DFT results

| compound | system | theory | nearest molecule-to-inhibitor H-H distance [Å] | height of the precursor's Si relative to the undisturbed layer's topmost non-H atom [Å] | net Bader charge of the adsorbed molecule [e] |
|---|---|---|---|---|---|
| bare tungsten(110) | bis(diethylamino)silane adsorbed on a full inhibitor layer of butanethiol (bound by BuSH → C4H9S* + ½ H2; 6.1 per nm²), 1.48 nm² cell | r2SCAN+rVV10 | 2.25 | 5.0 | 0.00 |